First-principles data

r²SCAN run on monoclinic ZrO2 [P21/c, #14], N interstitial, net spin 0 μB at charge +3 and 1 μB at charge +2 (remark: the host also self-traps holes; such barriers missed their lab check, and real ones can be far lower) finished: height of the crossing point above the initial-state minimum in the configuration coordinate diagram, hole capture at q = +2 = 0.08 eV, non-radiative hole-capture barrier by Marcus theory, starting from charge state +2 = 0.09 eV
r²SCAN run on zinc-blende BN, C at the B position, net spin 1 μB at charge 0 and 0 μB at charge -1 (remark: one charge is never the lowest (negative U); from an extrapolated curve; such barriers missed their lab check, and real ones can be far lower) finished: height of the crossing point above the initial-state minimum in the configuration coordinate diagram, hole capture at q = -1 = 0.76 eV
r²SCAN run on rutile TiO2 [P42/mnm], Au on Ti's site, net spin 1 μB at charge -2 and 0 μB at charge -3, in a metastable form at charge -2 (remark: the carrier changes its orbital on the way; depends on the cell's size; a lower state was found; such barriers missed their lab check, and real ones can be far lower) finished: electron capture barrier Eb (classical, CCD, initial charge state q = -2) = 0.00 eV, Marcus-theory energy barrier to electron capture, initial charge -2 = 0.00 eV
DD-r2SCAN run on α-Al2O3, Ta at the Al position, net spin 2 μB at charge 0 and 3 μB at charge -1 (remark: such barriers missed their lab check, and real ones can be far lower) finished: electron capture barrier Eb (classical, CCD, initial charge state q = 0) = 0.36 eV, Marcus-theory energy barrier to electron capture, initial charge 0 = 0.32 eV
HSE run on quartz (SiO2) [P3221, #154], Li interstitial next to C at the O position, net spin 2 μB at charge +1 and 1 μB at charge 0, in a metastable form at charge +1 (remark: a lower electronic state was found; the pair isn't bound at some charges; such barriers missed their lab check, and real ones can be far lower) finished: height of the crossing point above the initial-state minimum in the configuration coordinate diagram, hole capture at q = 0 = 0.05 eV, non-radiative hole-capture barrier by Marcus theory, starting from charge state 0 = 0.02 eV
HISS run on C-type Y2O3, Al at the Y position, on the Y site with 6 O neighbours at a mean 2.28 Å, net spin 1 μB at charge +1 and 0 μB at charge 0 (remark: such barriers missed their lab check, and real ones can be far lower) finished: electron capture barrier Eb (classical, CCD, initial charge state q = +1) = 2.45 eV, Marcus-theory energy barrier to electron capture, initial charge +1 = 2.39 eV
HSE run on InGaZnO4 [P2/m, #10], W at the In position next to Sn at the In position, with its cations ordered, on the In site with 6 O neighbours at a mean 2.19 Å and the In site with 6 O neighbours at a mean 2.19 Å, net spin 1 μB at charge +3 and 2 μB at charge +2, in a metastable form at charge +3 (remark: the pair isn't bound at some charges; from an extrapolated curve; such barriers missed their lab check, and real ones can be far lower) finished: height of the crossing point above the initial-state minimum in the configuration coordinate diagram, hole capture at q = +2 = 0.44 eV
r²SCAN run on wurtzite GaN, F interstitial next to Sc at the Ga position, net spin 0 μB at charge +1 and 1 μB at charge 0 (remark: the same atoms are lower as another defect; one charge is never the lowest (negative U); one vibration describes it poorly; one charge would lose its carrier to a band; such barriers missed their lab check, and real ones can be far lower) finished: height of the crossing point above the initial-state minimum in the configuration coordinate diagram, hole capture at q = 0 = 0.68 eV
r²SCAN run on zinc-blende GaAs [F-43m, #216], vacant As site next to S at the As position, net spin 0 μB at charge +2 and 1 μB at charge +1 (remark: one charge is never the lowest (negative U); the pair isn't bound at some charges; the carrier changes its orbital on the way; one vibration describes it poorly; from an extrapolated curve; such barriers missed their lab check, and real ones can be far lower) finished: electron capture barrier Eb (classical, CCD, initial charge state q = +2) = 0.00 eV
HISS run on monoclinic HfO2 [P21/c], La on Hf's site next to interstitial Cu, net spin 1 μB at charge +1 and 0 μB at charge 0 (remark: one vibration describes it poorly; such barriers missed their lab check, and real ones can be far lower) finished: electron capture barrier Eb (classical, CCD, initial charge state q = +1) = 1.50 eV, Marcus-theory energy barrier to electron capture, initial charge +1 = 0.38 eV
DD-r2SCAN run on zincite (ZnO), P at the O position, net spin 1 μB at charge +6 and 0 μB at charge +5 (remark: it has rearranged away from the named sites; the same atoms are lower as another defect; an unsure charge correction; from an extrapolated curve; such barriers missed their lab check, and real ones can be far lower) finished: electron capture barrier Eb (classical, CCD, initial charge state q = +6) = 2.16 eV
HSE run on 4H-SiC [P63mc], Ge on Si's site next to S on C's site, on the hexagonal site of C and the hexagonal site of Si, net spin 0 μB at charge +2 and 1 μB at charge +1 (remark: the pair isn't bound at some charges; such barriers missed their lab check, and real ones can be far lower) finished: height of the crossing point above the initial-state minimum in the configuration coordinate diagram, hole capture at q = +1 = 1.47 eV